DFT results

[DFT-LDA] Zr-W-Pt compound Zr6WPt (I4/mmm) (remark: doubtful: it includes the strain energy of another functional's geometry): formation energy = -0.20 eV/atom
[DFT-LDA] S3 Sc4 Se1 Te3 (C2) (remark: doubtful: it includes the strain energy of another functional's geometry): formation energy = -1.55 eV/atom